a-InGaZnO₄ (cooling rate 3 K/ps), Zn atom (bonded to 4 O at 1.90 to 2.07 Å), defect-free, quenched sample 4 by r²SCAN (remark: such values missed their lab check; a learned potential made the glass) => ⁶⁷Zn quadrupolar coupling constant C_Q -21.9 MHz, EFG tensor asymmetry 0.25